Computed values

Calculations on a nearest-neighbor N_{O}–Hᵢ pair in bixbyite yttrium(III) oxide (charge +1, spin 1/2, about C1 symmetry, nucleus: H with 1 N at 1.04 Å and 3 Y at 2.43 to 2.66 Å, part of the defect, 1.04 Å from the atom with the most spin) with HSE06 (remark: this charge is never the stable one) yield a weakest principal component of the ¹H hyperfine interaction of 3.99 MHz, an intermediate-magnitude principal value of the ¹H hyperfine tensor of -49.6 MHz and a strongest principal component of the ¹H hyperfine interaction of -90.3 MHz.

Calculations on Y on Hf's site next to interstitial H in HfO2 (space group Pca21) (charge -1, spin 1/2, about C1 symmetry, nucleus: H with 1 O at 1.53 Å, 2 Hf at 2.18 to 2.39 Å and 1 Y at 2.39 Å, part of the defect and with the most spin) with HSE06 (remark: this charge is never the stable one; the electron may be partly the host's own) yield a weakest principal component of the ¹H hyperfine interaction of 771 MHz, an intermediate-magnitude principal value of the ¹H hyperfine tensor of 774 MHz and a strongest principal component of the ¹H hyperfine interaction of 796 MHz.

Calculations on a nearest-neighbor Y_{Hf}–Hᵢ pair in hafnium zirconate (HfZrO₄) (space group Pc) (polar orthorhombic phase, Hf and Zr in alternate (001) planes, charge +1, spin 1/2, about C1 symmetry, nucleus: H with 1 O at 0.97 Å, 1 Hf at 2.42 Å, 1 Zr at 2.42 Å and 1 Y at 2.74 Å, part of the defect, 2.97 Å from the atom with the most spin) with HSE06 yield a weakest principal component of the ¹H hyperfine interaction of -1.40 MHz, an intermediate-magnitude principal value of the ¹H hyperfine tensor of -3.53 MHz and a strongest principal component of the ¹H hyperfine interaction of 4.85 MHz.